DFT results

CsCl-type RuSi(110) with a flat, clean surface, 96 Å² surface cell
functional: DFT-r2SCAN
first-to-second-layer spacing relaxation, Δd<sub>12</sub> (contraction negative): -0.9 %

Si-terminated C49 TiSi2(010) with a flat, clean surface, cut with its top layer 1.99 Å above the next (Ti) layer, primitive surface cell
functional: DFT-r2SCAN
first-to-second-layer spacing relaxation, Δd<sub>12</sub> (contraction negative): 6.5 %

Mo-terminated A15 Mo3Si(111) with a flat, clean surface, p(1×1) cell
functional: DFT-r2SCAN
first-to-second-layer spacing relaxation, Δd<sub>12</sub> (contraction negative): -14.7 %

Al-terminated D023 Al3Zr(001) with a flat, clean surface, cut with its top layer 2.14 Å above the next (Al/Zr) layer, primitive surface cell
functional: DFT-r2SCAN
first-to-second-layer spacing relaxation, Δd<sub>12</sub> (contraction negative): -3.8 %

P-3m1 Pt2Al3(01-12) with a flat, clean surface, p(1×1) cell
functional: DFT-r2SCAN
first-to-second-layer spacing relaxation, Δd<sub>12</sub> (contraction negative): -2.1 %

clean and atomically smooth fcc Ir(311) surface, p(1×1) cell
functional: DFT-r2SCAN
first-to-second-layer spacing relaxation, Δd<sub>12</sub> (contraction negative): -24.3 %

fcc Rh(210) with a flat, clean surface, primitive surface cell
functional: DFT-r2SCAN
first-to-second-layer spacing relaxation, Δd<sub>12</sub> (contraction negative): -10.7 %

Co/Si-terminated B20 CoSi(100) with a flat, clean surface, termination whose top layer sits 0.87 Å above the next (Co/Si) layer, primitive surface unit cell
functional: DFT-r2SCAN
first-to-second-layer spacing relaxation, Δd<sub>12</sub> (contraction negative): -18.9 %

Hf<sub>2</sub>Si(101)-Hf (CuAl<sub>2</sub> prototype), flat clean surface, (Si) subsurface layer 0.38 Å below the top layer as cut, p(1×1) cell
functional: DFT-r2SCAN
first-to-second-layer spacing relaxation, Δd<sub>12</sub> (contraction negative): -56.6 %

fcc Cu(311) with a flat, clean surface, primitive surface cell
functional: DFT-r2SCAN
first-to-second-layer spacing relaxation, Δd<sub>12</sub> (contraction negative): -13.9 %

Ru<sub>2</sub>Al<sub>3</sub>(101)-Al (Os<sub>2</sub>Al<sub>3</sub> prototype), flat clean surface, (Ru) subsurface layer 0.60 Å below the top layer as cut, p(1×1) cell
functional: DFT-r2SCAN
first-to-second-layer spacing relaxation, Δd<sub>12</sub> (contraction negative): 0.9 %

NiSi(101)-Si (MnP prototype), flat clean surface, cut with its top layer 0.63 Å above the next (Si) layer, termination variant 1, primitive surface cell
functional: DFT-r2SCAN
first-to-second-layer spacing relaxation, Δd<sub>12</sub> (contraction negative): -13.8 %